MnFe2Ru [I4/mmm] / r²SCAN / CIELAB lightness L*: 83 / CIELAB red-green coordinate a*: -2 / b*: -3 / chroma in the CIE L*a*b* colour space: 3
CrWNb₂ [P4/mmm] / r²SCAN / dNN(Nb–Cr): 2.75 Å / dNN(Nb–W): 2.75 Å
Ba2Au6InGe [C2/m] / r²SCAN / dNN(Au–Ge): 2.59 Å / dNN(Au–In): 2.74 Å / dNN(Ba–Au): 3.42 Å
Rh₃As₂ [P4̄m2] / r²SCAN / unscreened plasma energy of the conduction electrons: 3.68 eV / smallest principal Drude plasma energy ħω_p: 3.55 eV / lowest plasmon energy: 20.35 eV / absorptance averaged over the solar spectrum in the opaque limit: 46 % / visible light transmission (VLT) through a 10 nm film: 17 % / width of the photon-energy range with hyperbolic dispersion: 0.00 eV
LuRa₂PoO₆ [Fm3̄m] / r²SCAN / E_form: -2.55 eV per atom
Ti₂NpLi₃Se₆ [C2/m] / r²SCAN / saturation magnetic polarisation Js: 0.28 T / spin polarization at the Fermi level: 100 %
CsTmSeO₃Cl₂ [P2₁/c] / r²SCAN (remark: 4f levels left out) / formation energy relative to the convex hull: 0.0 meV/atom / volumetric mass density: 4.20 g/cm3
LaNbSi [P4/nmm] / r²SCAN / shear modulus μ: 34.9 GPa / Young's modulus: 89.8 GPa / lateral contraction ratio ν: 0.29 / volumetric mass density: 6.15 g/cm3 / bulk modulus (K): 66.7 GPa / AU: 1.4
PtPd₃Y₄ [Pmm2] / r²SCAN / electronic DOS at the Fermi energy: 0.66 per eV per atom
NiSr₂Ba₆ [Fm3̄m] / r²SCAN / volumetric mass density: 3.40 g/cm3
IrSrCsH₆ [P312] / r²SCAN / effective mass of electrons in the (001) plane: 0.89 mₑ / effective mass of electrons along the crystallographic c axis: 0.44 mₑ
La3ZnSi [P-1] / r²SCAN / E_form: -0.42 eV per atom
Mg2Ir5ZnP2 [P4/mbm] / r²SCAN / plasma frequency: 4.05 eV / root-mean-square Fermi velocity: 5.84 ×10⁵ m/s / ρ·λ: 18.9 ×10⁻¹⁶ Ω m² / lowest free-carrier plasma energy: 2.86 eV / maximum plasma energy ħω_p: 5.73 eV / resistivity scaling figure of merit ρλ for the best axis: 9.93 ×10⁻¹⁶ Ω m²
LiVCoAl [F-43m] / r²SCAN shifted to the HSE06 gap / α at 589 nm (direct transitions only): 110 per μm / maximum theoretical PV efficiency for a 0.5-micrometer-thick absorber (direct absorption only): 21.8 %
Pt₃CuO₈ [R3̄m] / r²SCAN+rVV10 / normalized volume derivative of the magnetic moment, (V/M)(dM/dV): 0.32 / bulk modulus (K): 55.0 GPa
Ru₅Zr₂B₂P [P4/mbm], ruthenium-99 Mössbauer spectra / r²SCAN / site-averaged isomer shift δIS (rel. to Ru metal): -0.28 mm/s